DFT results

compound & symmetry & method & density of states within about 0.2 eV of the Fermi energy [states/eV per atom] \\
\hline
HfNbSi$_4$Ti$_2$ & Pmmm & PBEsol & 0.557 \\